DFT results

amorphous Al2O3 with 7.2 F per nm², surface Al atom (bonded to 5 O, and to F of the adsorbate; 5.5 Å below the adsorbate-free surface's top heavy atom) beside reacted HF (split into F (on Al) and H (on O)), coverage 0.90 per nm² by PBEsol ΔSCF on r²SCAN+rVV10 geometries (remark: its lab check passed, but had no case like this; one small patch, and a learned potential made the glass; the surface is metastable, as it has a lower form; its calibration, in a metal, may not carry over; other products may be lower) => core-level Al 2p3/2 binding energy (from the vacuum level of the adsorbate-free surface, calibrated to one measured line) 80.90 eV